monoclinic tungsten(IV) oxide (P2$_1$/c) by RPBE -> spin moment of W 0.00 μB
orthorhombic tungsten(IV) telluride by LAK -> spin moment of W 0.00 μB